Computed values

At the r²SCAN+rVV10 level, Li2PtBr6 (No. 162) shows a calculated band gap of 1.8 eV.

According to r2SCAN, EuPd2Pt3 (No. 191) has a mean atoms-in-molecules (AIM) charge on Eu of 1.55 e, a mean atoms-in-molecules (AIM) charge on Pd of -0.16 e and a mean atoms-in-molecules (AIM) charge on Pt of -0.41 e.

At the r2SCAN level, Ba2LaZn2TaO8 (No. 123) shows a distance to the convex hull of 30 meV/atom, an E_coh of 5.83 eV per atom, a density ρ of 7.35 g/cm^3 and a formation energy per atom including spin-orbit coupling of -2.854 eV per atom.

According to r2SCAN, Mg2Pd5Pt5 (No. 12) has an electronic density of states N(EF) with SO coupling of 0.95 per eV per atom.

According to r²SCAN+U, CoCrF5 (No. 71) has a mean atoms-in-molecules (AIM) charge on Co of 1.59 e, a mean atoms-in-molecules (AIM) charge on Cr of 2.10 e and a mean atoms-in-molecules (AIM) charge on F of -0.74 e.

At the r²SCAN+rVV10 level, CsTl5Br6 (C2/m) shows an E_form of -1.1 eV per atom.

At the r2SCAN level, SrNi4Al8 (No. 139) shows a CIELAB lightness L* of 75, an a* value of 0.00, a CIELAB b* (+ yellow, − blue) of -7 and a C* of 7.

According to r2SCAN, Y4SbS2 (Cmcm) has an incompressibility of 81 GPa.